First-principles data

formula	symmetry	case	theory	remark	result
4H-silicon carbide	P6_3mc	(0001) biaxial strain, ε = -1.6%	PET-OMat-S+D3(BJ) (machine-learned potential)	-	strain energy 10.28 meV/atom; ⟨σ_∥⟩ (tension positive) -10.28 GPa
trigonal SnC2Si9	P3	(0001) biaxial strain, ε = -1%	DFT-PBE	-	out-of-plane strain ε_⊥ for the (0001) orientation 0.357 %
tetragonal Mn-Fe-Pt-Ni compound MnFePt3Ni3	P-4m2	(001) biaxial strain, ε = -1.5%	DFT-r2SCAN	-	DOS near E_F (about ±0.2 eV) 0.418 states/eV per atom; degree of spin polarisation around E_F -30.06 %; maximum local spin moment 3.911 Bohr magnetons; strain energy 5.558 meV/atom; ⟨σ_∥⟩ (tension positive) -4.698 GPa
CdI2-type magnesium dichloride	-	-	DFT-PBEsol	-	harmonic average of the effective mass of holes over crystal directions 1.256 m0
orthorhombic hafnium niobium nitride HfNb3N4	Imm2	-	DFT-r2SCAN	-	unit-cell parameter a 3.004 Å; lattice constant b 11.10 Å; unit-cell edge length c 5.211 Å; density 9.814 g/cm3; average nearest-neighbor distance 2.207 Å; min. Hf–1NN distance 2.237 Å
rhombohedral sodium silver niobium oxide NaAgNb2O6	R3	-	AM05	-	volume per atom 12.0 Å3/atom
monoclinic Sn3GeSi2N8	Pm	-	DFT (LDA)	doubtful: it includes the strain energy of another functional's geometry	ΔE_f -0.47 eV per atom
eta-Hf3N2	R-3m	-	RPBE	-	volume per atom 14.3 Å3/atom
orthorhombic Pd-Hg-Zn compound PdHg2Zn	Pmm2	(001) biaxial strain, ε = -3%	DFT-PBE	-	DOS near E_F (about ±0.2 eV) 0.338 states/eV per atom
tetragonal SnMg2PI3	P4/mmm	-	DFT (LDA)	-	ΔE_f -0.74 eV per atom
monoclinic strontium rhodium tantalum oxide Sr4RhTaO8	C2/m	-	HSE03	-	computed minimum direct band gap 2.594 eV
rhombohedral scandium aluminum nitride Sc4AlN5	R-3m	-	PET-MAD-S 1.6 (machine-learned potential)	-	volume per atom 10.7 Å3/atom